DFT results

Compound; System; Functional; Remark; IR intensity per cell with the field normal to the surface [km/mol]
Si(100)-(2×1), with one OH and one H on each dimer, and every OH on the same side of the row; "band of the N-C stretch of CH3 bonded to N (mixed with the C-C stretch of CH3 bonded to C; the lower in wavenumber of 2 such; 3 modes per cell) at the reacting site after the step O-H* + Hf(NEtMe)4 → O-Hf(NEtMe)3* + HNEtMe, 1.2 nm² cell"; PBEsol; "not checked against measurements; the product may have lower forms"; 4.7
bare α-quartz SiO2(0001), closed by siloxane bridges; "band of the Hf-O stretch of O bonded to Hf and Si (mixed with the Si-O stretch of O bonded to Hf and Si; one mode per cell) at the reacting site after the step Hf(NEtMe)4 → Hf(NEtMe)3* + NEtMe*, 1.4 nm² cell"; r2SCAN+rVV10; "not checked against measurements; the product may have lower forms"; 190
β-phase Si₃N₄ (0001) surface with areal densities of 6.0 NH₂/nm² and 6.0 NH/nm²; "band of the scissor of NH2 bonded to N (mixed with the wag of NH2 bonded to N; one mode per cell) at the reacting site after the step N-MoF5* + N2H4 → N-MoF4(NHNH2)* + HF (earlier: MoF6 binds at N-H and loses F as HF; one surface proton had also moved), 1.5 nm² cell"; r2SCAN+rVV10; "not checked against measurements; the product may have lower forms"; 11